## Ag5F6 (010) surface (#12), film 4.9 angstroms in thickness
HISS results
remark: doubtful: it includes the strain energy of another functional's geometry
surface energy σ: 0.50 J m⁻²

## Sr2CdTeO6 (C2/m), (010) surface, 5.7 Å film
DFT-PBEsol results
surface energy σ: 1.00 J m⁻²

## KRhSe2 (10-10) surface (#164), film 6.6 angstroms in thickness
HISS+SOC results
remark: doubtful: it includes the strain energy of another functional's geometry
surface energy σ: 0.62 J m⁻²

## AgIn4 (110) surface (#139), film 7.0 angstroms in thickness
hybrid DFT (HSE06) results
remark: doubtful: it includes the strain energy of another functional's geometry
surface energy σ: 0.41 J m⁻²

## MgZn2SSe2 (11-20) surface (#156), film 8.0 angstroms in thickness
AM05 results
remark: doubtful: it includes the strain energy of another functional's geometry
surface energy σ: 0.43 J m⁻²

## PbTe2 (001) surface (#205), film 11.4 angstroms in thickness
HSEsol results
remark: doubtful: it includes the strain energy of another functional's geometry
surface energy σ: 0.19 J m⁻²

## monoclinic lutetium oxide (100) surface (#12), film 17.9 angstroms in thickness
DFT-PBEsol results
surface energy σ: 1.29 J m⁻²

## CsCuAs (010) surface (#12), film 4.1 angstroms in thickness
N12 results
remark: doubtful: it includes the strain energy of another functional's geometry
surface energy σ: 0.48 J m⁻²